Computed values

formula, system, theory, remark, result
unsupported 5-cation-layer Hf0.5Zr0.5O2 (111) slab cleaved from the centrosymmetric orthorhombic Pbcn phase, "indices based on a 4.9 × 5.7 × 5.2 Å unit cell, layered Hf/Zr ordering, 1 adsorbed HF per face, 48 Å² surface cell", one-shot HSE06 on r²SCAN+rVV10 orbitals and geometries, not checked against measurements; the bare film is only metastable; it may have no barrier to the lower form; only metastable, "energy change from the bare film (per HF taken up, negative if favorable) -2.347 eV"
M-phase (P21/c) ZrO2 (001) film with 2 layers of metal ions and vacuum on both sides, "H2O adsorbed on both faces, 2 per 27 Å² on each", PBEsol on r²SCAN+rVV10 geometries, the same calculation in r2SCAN+rVV10 missed its lab check; the bare film is only metastable, "energy change from the bare film (per H2O taken up, negative if favorable) -1.560 eV"
polar o-phase (Pca21) HfO2 (100) film with 6 layers of metal ions and vacuum on both sides, "polar along c, each face carrying 2 NH in place of 2 O per 25 Å²", one-shot HSE06 on r²SCAN+rVV10 orbitals and geometries, not checked against measurements; the bare film is only metastable, "energy change from the bare film (per O replaced by NH, taking up NH3 and giving off H2O, negative if favorable) 1.008 eV"